gas-phase dissociative electron attachment e⁻ + GaMe3(NHMe2) → GaMe2(NHMe2) + CH3⁻ by r2SCAN-D4//ωB97X-D3(BJ) (remark: not checked against measurements) => minimum energy thermochemically required for the reaction at 0 K 3.22 eV